Crystal  Symmetry  Case  Method  Remark  γ<sub>surf</sub> [J/m^2]  experiment
(11-20)-oriented trigonal PbSiGe<sub>2</sub> surface  #156  film 4.2 angstroms in thickness  LDA  -  0.8  -
(1 1 0)-oriented rock-salt NaCl surface  #225  film 15.8 angstroms in thickness  GGA-PBEsol  -  0.4  NaCl (Fm-3m): surface energy 0.3 J/m² (experimental)
(1 1 1)-oriented L12 Pt<sub>3</sub>Mn surface  #221  film 4.4 angstroms in thickness  LDA  -  2.2  -
B2 NiAl  Pm-3m  (110) surface, 8.1 Å film  GGA-PBE  doubtful: it includes the strain energy of another functional's geometry  1.5  -
(1 0 0)-oriented wurtzite-derived beta-copper(I) gallium oxide surface  -  film 8.0 angstroms in thickness  GGA-PBEsol  -  0.8  -
TaRu2Al  P4/mmm  (110) surface, 6.5 Å film  r²SCAN  doubtful: it includes the strain energy of another functional's geometry  2.6  -
(1 1 0)-oriented Heusler AlMn<sub>2</sub>V surface  #225  film 8.1 angstroms in thickness  SevenNet-l3i5 (machine-learned potential)  -  2.1  -
(1 1 0)-oriented tetragonal silicon(IV) selenide surface  #122  film 8.0 angstroms in thickness  GGA-PBE  -  0.4  -
MgInAlO4  R3m  (11-20) surface, 8.3 Å film  GGA-PBE  -  1.1  -
(0 0 1)-oriented tetragonal lithium metagallate surface  #141  film 10.7 angstroms in thickness  LDA  doubtful: it includes the strain energy of another functional's geometry  1.4  -
(0 0 1)-oriented pyrite palladium diselenide surface  -  film 12.7 angstroms in thickness  r²SCAN  -  0.3  -
(0 0 1)-oriented MnP-type chromium(III) phosphide surface  #62  film 8.8 angstroms in thickness  PET-OMAD-S (machine-learned potential)  -  2.5  -
(0 0 1)-oriented tetragonal protactinium dicarbide surface  #139  film 6.1 angstroms in thickness  MACE-MPA-0 (machine-learned potential)  -  1.8  -
(1 0 1)-oriented tetragonal europium iron arsenide surface  #139  film 7.4 angstroms in thickness  GGA-PBEsol  -  1.5  -
(0 0 1)-oriented rutile-type zirconium(IV) oxide surface  #136  film 8.1 angstroms in thickness  LDA  doubtful: it includes the strain energy of another functional's geometry  2.2  ZrO2 (amorphous): mean surface energy 0.7 J/m² (surface enthalpy, derived from experimental data)
(1 1 1)-oriented cubic NiCu<sub>3</sub> surface  #221  film 6.1 angstroms in thickness  PET-OMat-S (machine-learned potential)  -  1.6  -
(1 0 0)-oriented orthorhombic LiAgS surface  #63  film 4.5 angstroms in thickness  LDA  -  0.4  -
TaWN2  P-6m2  (11-20) surface, 8.7 Å film  PET-OMat-S (machine-learned potential)  -  2.0  -
(1 1 1)-oriented fcc copper surface  -  film 12.6 angstroms in thickness  GGA-PBE  -  1.3  Cu (Fm-3m): mean surface energy 1.72 J/m² (at melting point)
InAlN2  P3m1  (11-20) surface, 6.7 Å film  revPBE+D3(BJ)  doubtful: it includes the strain energy of another functional's geometry  1.8  -
(1 0 0)-oriented monoclinic MoVGe<sub>4</sub> surface  #11  film 6.3 angstroms in thickness  PET-MAD-S 1.6 (machine-learned potential)  -  1.8  -
(11-20)-oriented α-lithium aluminium oxide surface  -  film 7.1 angstroms in thickness  GGA-PBEsol  doubtful: it includes the strain energy of another functional's geometry  2.2  -
(0 1 0)-oriented orthorhombic GeSiO<sub>4</sub> surface  #65  film 9.3 angstroms in thickness  MACE-MPA-0 (machine-learned potential)  -  1.1  -
YTiGe  P4/nmm  (100) surface, 8.0 Å film  GGA-PBEsol  -  1.7  -